First-principles data

(10-1) Zr3NbMo4N8 surface (Pm); r2SCAN meta-GGA; surface energy γ: 2.06 J m⁻²
(130) Zr3O surface (Cmc21); DFT (PBEsol); surface energy γ: 1.88 J m⁻²